DFT results

[PET-MAD-S 1.6 (machine-learned potential)] SnGe₃AsS₂Cl (space group Pm) (remark: doubtful: it includes the strain energy of another functional's geometry): ΔE_mix vs. Pm Sn₄AsS₂Cl and Pm Ge₄AsS₂Cl = 40.69 meV/atom